Computed values

AlInGa6N8 in Cm; PBEsol; direction-averaged hole mass m_h (harmonic mean): 0.507 m0; E_mix (ref. InGa3N4 and AlGa3N4, both Cm): 4.402 meV/atom
monoclinic CdZnCl2Br2 in Cm, no. 8, sheet, 1 layer; PBE+D3(BJ); direction-averaged hole mass m_h (harmonic mean): 0.902 m0
monoclinic Hf2Sn2S3Se5 in Cm, no. 8, sheet, 1 layer; PBE+D3(BJ); direction-averaged hole mass m_h (harmonic mean): 0.325 m0
hexagonal Al2SeS in P63mc, no. 186; r2SCAN+rVV10; direction-averaged hole mass m_h (harmonic mean): 0.529 m0
CsPbI2Cl in P4/mmm; PBE; direction-averaged hole mass m_h (harmonic mean): 0.172 m0; ω_max(Γ) of the simulation cell: 97.01 cm⁻¹; polycrystalline shear modulus in the Voigt-Reuss-Hill approximation: 7.81 GPa; polycrystalline Young's modulus (Hill): 20.25 GPa; ν_H: 0.297; longitudinal sound velocity v_l (polycrystalline): 2.494 km s⁻¹
rhombohedral PbCdSSe in R3m, no. 160; vdW-DF-cx; direction-averaged hole mass m_h (harmonic mean): 0.467 m0
orthorhombic Sc2TaNbO8 in C222, no. 21; PBE (remark: doubtful); direction-averaged hole mass m_h (harmonic mean): 1.850 m0
monoclinic Cd3Mg5S5Se3 in Cm, no. 8; mBJ (remark: doubtful); direction-averaged hole mass m_h (harmonic mean): 0.881 m0
monoclinic InGa2Al3P6 in Cm, no. 8; PW91; direction-averaged hole mass m_h (harmonic mean): 0.284 m0
Zr8N8Cl6IBr, sheet; PBEsol; direction-averaged hole mass m_h (harmonic mean): 0.441 m0; ΔE_mix vs. isostructural 2D Zr4N4Cl3Br and 2D Zr4N4Cl3I: 0.111 meV/atom
monoclinic Zn5S3Te2 in C2, no. 5; PBEsol; direction-averaged hole mass m_h (harmonic mean): 0.301 m0
SrPbMgMoO6 in I-4; PBEsol; direction-averaged hole mass m_h (harmonic mean): 1.327 m0; ω_max(Γ) of the simulation cell: 793.1 cm⁻¹
monoclinic Tl2SrPbI6 in C2/m, no. 12; revPBE (remark: doubtful); direction-averaged hole mass m_h (harmonic mean): 1.386 m0
tetragonal In2Te5 in I4/m, no. 87; r²SCAN; direction-averaged hole mass m_h (harmonic mean): 0.328 m0
trigonal Ga2AlP2As in P3m1, no. 156; SCAN; direction-averaged hole mass m_h (harmonic mean): 0.201 m0
hexagonal BN in P-6m2, no. 187, sheet, 1 layer; non-SCC DFTB+LJ (tight binding); direction-averaged hole mass m_h (harmonic mean): 0.641 m0
monoclinic Bi2Sb2Se3Te3 in Cm, no. 8; PBE (remark: doubtful); direction-averaged hole mass m_h (harmonic mean): 0.439 m0
monoclinic WMoS2Se2 in Cm, no. 8, sheet, 5 layers; LDA; direction-averaged hole mass m_h (harmonic mean): 0.828 m0
orthorhombic Sn4Si3GeO16 in Immm, no. 71; PBEsol; direction-averaged hole mass m_h (harmonic mean): 1.319 m0; polycrystalline shear modulus in the Voigt-Reuss-Hill approximation: 121.8 GPa; polycrystalline Young's modulus (Hill): 311.2 GPa; ω_max(Γ) of the simulation cell: 815.4 cm⁻¹; E_mix (ref. SnGeO4 and SnSiO4, both Cmmm): 2.738 meV/atom
orthorhombic HgZn2Se3 in Imm2, no. 44; RPBE; direction-averaged hole mass m_h (harmonic mean): 0.149 m0
HfZrS4 in C2/m, sheet, 2 layers; PBE+D3(BJ); direction-averaged hole mass m_h (harmonic mean): 0.263 m0
trigonal BiBr3 in P-31m, no. 162; rSCAN; direction-averaged hole mass m_h (harmonic mean): 1.205 m0
trigonal MgCd5O6 in P3m1, no. 156; r²SCAN; direction-averaged hole mass m_h (harmonic mean): 0.384 m0
monoclinic Hf2Sn2Se7S in Cm, no. 8; vdW-DF-cx; direction-averaged hole mass m_h (harmonic mean): 0.613 m0
cubic BaSrZrTiO6 in F-43m, no. 216; LDA; direction-averaged hole mass m_h (harmonic mean): 1.160 m0
cubic Cs4SnPb3I12 in Im-3m, no. 229; PBEsol; direction-averaged hole mass m_h (harmonic mean): 0.088 m0
CdI2-type HfS2, sheet, 1 layer; GLLB-SC; direction-averaged hole mass m_h (harmonic mean): 0.297 m0
InAlO3 in R32; PBE (remark: doubtful); direction-averaged hole mass m_h (harmonic mean): 1.867 m0
3R-MoS2 in R3m, sheet, 2 layers; PBE+D3(BJ); direction-averaged hole mass m_h (harmonic mean): 0.968 m0
Cs8Mg4SbAs3I4 in P1; LDA (remark: doubtful); direction-averaged hole mass m_h (harmonic mean): 1.339 m0
cubic Be4Te3Se in P-43m, no. 215; PBEsol; direction-averaged hole mass m_h (harmonic mean): 0.287 m0; ω_max(Γ) of the simulation cell: 561.8 cm⁻¹; E_mix (ref. BeTe and BeSe, both F-43m): 26.03 meV/atom
rhombohedral BiSbTe3 in R3m, no. 160, sheet, 2 layers; PBE+D3(BJ); direction-averaged hole mass m_h (harmonic mean): 0.245 m0